Calculated properties

Sr₄Ir₄AlSnSi₂ [I4mm, no. 107] / LAK / mean atomic volume: 24 Å3/atom
VCr [C2/c] / GGA-PBEsol / N(E) within ~0.4 eV of E_F: 0.884 states/eV per atom
MgZn2S2Te [Imm2], -2.4% uniaxial strain along [100] / GGA-PBEsol / mean atomic volume: 23 Å3/atom
In₃BiSb₄O₁₂ [P1, no. 1] / SevenNet-l3i5 (machine-learned potential) / enthalpy of formation: -1.3 eV/atom